Computed values

formula  case  theory  remark  shortest bond from adsorbate Ta to surface W [Å]  shortest bond from adsorbate F to surface W [Å]  largest change in Ta-F bond length on adsorption [Å]
TaF$_5$ on clean W(110)  coverage 0.88 per nm², intact  r2SCAN+rVV10  at best metastable, as a reacted form is lower in r2SCAN+rVV10  2.78  2.19  0.133